crystal, symmetry, functional, volume-normalised absorption cross-section of a small spherical particle in water over 400–700 nm [μm²/μm³], volume-normalised absorption cross-section of a small spherical particle in water over 700–1350 nm [μm²/μm³]
Ca₂MgIn₆, "P6/mmm, hexagonal", r²SCAN, 15, 2.8